anatase (TiO2), Al_Ti–N_O complex, charge +1, spin 1/2, about Cs symmetry, nucleus: Ti with 6 O at 1.91 to 1.97 Å, 4.3 Å from the atom with the most spin, mean of 2 alike / HSE06 / ⁴⁷Ti hyperfine matrix eigenvalue with the smallest absolute value -0.73 MHz / ⁴⁷Ti hyperfine matrix eigenvalue with the second-largest absolute value -0.82 MHz / ⁴⁷Ti principal hyperfine coupling constant (largest in magnitude) -1.14 MHz / a_iso^core(⁴⁷Ti) 0.01 MHz